First-principles data

| Formula | Space group | Theory | Compression modulus [GPa] |
|---|---|---|---|
| BeZn3Se2S2 | Cmm2 | DFT (r2SCAN) | 75 |
| ScGaSi2O7 | C2 | SevenNet-l3i5 (machine-learned potential) | 157 |